DFT results

Formula	Case	Functional	Remark	Co Bader charge (ground state) [e]	Q_Bader of Co (final state, incl. core-hole charge) [e]	on-site spin magnetic moment μ_s of Co (ground state, no core hole) [μB]	Site-resolved Co spin moment after core-hole creation [μB]
uncovered (0001) face of cobalt	surface Co atom (bonded to 9 Co, and to C of the adsorbate; 0.1 Å above the adsorbate-free surface's top heavy atom) beside intact adsorbed Pt(MeCp)Me3, surface concentration Γ = 1.19 nm⁻²	r²SCAN on r²SCAN+rVV10 geometries	at best metastable, as a reacted form is lower	0.03	-0.06	1.74	0.46